First-principles data

AMSET (r2SCAN's bands fitted to HSE06's, with spin-orbit coupling) gives monoclinic GaN2P (Cc) an AMSET hole drift mobility at T = 300 K of 165 cm2/V·s, an AMSET power factor S²σ at optimal hole doping at 300 K of 7.9 μW/(cm K²), a S (AMSET, p = 10¹⁹ cm⁻³, T = 300 K) of 225 μV K⁻¹, an AMSET electrical conductivity at 300 K for a hole concentration of 10¹⁹ cm⁻³ of 117 S/cm, a ZT_max (p-type, T = 300 K, κph assumed) of 0.20 and an AMSET hole mobility along the second-best axis at 300 K of 71 cm2/V·s. AMSET (r2SCAN's bands fitted to HSE06's, with spin-orbit coupling) predicts that hexagonal K6MgO4 (P6_3mc) has an AMSET hole drift mobility at T = 300 K of 1 cm2/V·s, an AMSET power factor S²σ at optimal hole doping at 300 K of 4.8 μW/(cm K²), a S (AMSET, p = 10¹⁹ cm⁻³, T = 300 K) of 408 μV K⁻¹, an AMSET electrical conductivity at 300 K for a hole concentration of 10¹⁹ cm⁻³ of 3 S/cm, a ZT_max (p-type, T = 300 K, κph assumed) of 0.13 and an AMSET hole mobility along the second-best axis at 300 K of 1 cm2/V·s. AMSET (r2SCAN's bands fitted to HSE06's, with spin-orbit coupling) predicts that orthorhombic Be4S5Zn (Imm2) (temperature: 300, bands: hse06, carriers: holes, doping: 19) has an AMSET hole drift mobility at T = 300 K of 112 cm2/V·s, an AMSET hole mobility along the second-best axis at 300 K of 71 cm2/V·s, a polar optical phonon (POP) fraction of intrinsic hole scattering at 300 K of 81 %, a polar optical phonon scattering rate of holes in the pure crystal at 300 K of 19.9 per ps, a hole mobility at p = 10¹⁹ cm⁻³ and 300 K (AMSET) of 39 cm2/V·s and an AMSET electrical conductivity at 300 K for a hole concentration of 10¹⁹ cm⁻³ of 62 S/cm. AMSET in r2SCAN with spin-orbit coupling predicts that trigonal Li2N2Th (P-3m1) (temperature: 300, carriers: holes, doping: 19) has an AMSET hole drift mobility at T = 300 K of 53 cm2/V·s, a S (AMSET, p = 10¹⁹ cm⁻³, T = 300 K) of 307 μV K⁻¹ and an AMSET power factor S²σ at optimal hole doping at 300 K of 24.9 μW/(cm K²). AMSET in r2SCAN with spin-orbit coupling gives trigonal BiO2SSm (P3m1) (temperature: 300, carriers: holes, doping: 19) an AMSET hole drift mobility at T = 300 K of 30 cm2/V·s, a S (AMSET, p = 10¹⁹ cm⁻³, T = 300 K) of 258 μV K⁻¹ and an AMSET power factor S²σ at optimal hole doping at 300 K of 13.4 μW/(cm K²).